Computed values

Pmc21 AlInN2(100) [wurtzite (11-20)] on P-4m2 Si3Ge(110) [diamond structure (100)] | r2SCAN+rVV10 with HSE06 band edges | VBO (AlInN2 relative to Si3Ge) -1.32 eV | CBO (AlInN2 relative to Si3Ge) 0.366 eV
Ba(110) on KBr(110) (rock salt structure) | r2SCAN+rVV10 with HSE06 band edges | electron barrier height 0.588 eV
PbClF(001) (P4/nmm)/CaS(100) (Fm-3m) stack | r2SCAN+rVV10 | work of separation 0.693 J m-2 | minimum distance across the interface d_min 2.75 Å | potential step due to the interface dipole 1.01 eV
SnO2(110) (P42/mnm)/GeS(100) (Pnma) stack | r2SCAN+rVV10 | work of separation 0.653 J m-2 | minimum distance across the interface d_min 1.99 Å | potential step due to the interface dipole 1.10 eV